- TiMoAu (space group P4/nmm): GGA-PBEsol out-of-plane (c-axis) ρλ product 14.86 10⁻¹⁶ Ω m²